formula & symmetry & case & method & result \\
\hline
monoclinic Fe$_{2}$Ir$_{4}$Pt$_{3}$ & C2/m & on the lattice of Fe2Ir4Ni3 & PBEsol & mean nearest-neighbour distance 2.543 Å; ⟨d⟩ from the Pt site to its 12 NNs 2.590 Å \\
MgGa2SSe3 & P1 & +2% uniaxial strain along [001], other dimensions held & HSE06 & mean nearest-neighbour distance 2.379 Å; distance from gallium to the furthest atom in its first coordination sphere 2.430 Å \\
monoclinic KNaZn$_{3}$O$_{4}$ & Cm & +2.25% biaxial strain in the (001) plane, other dimensions held & r²SCAN & mean nearest-neighbour distance 2.075 Å; minimum first-shell distance around Zn 1.924 Å; distance from zinc to the furthest atom in its first coordination sphere 2.048 Å \\
hexagonal CaCo$_{5}$ & P6/mmm & +2.4% shear strain between [11-20] and [1-100] & PBEsol & mean nearest-neighbour distance 2.458 Å; minimum first-shell distance around Ca 2.796 Å; distance from calcium to the furthest atom in its first coordination sphere 3.133 Å \\